DFT results

Calculations on S solute in the Σ19 (331)/[1-10] symmetrical tilt grain boundary of fcc Cu (solute coverage of one atom per 1.11 nm²) with RPBE (remark: the same calculation in r2SCAN missed its lab check) yield an energy change on moving the solute from a substitutional site in bulk Cu to the most stable segregation site of -0.56 eV.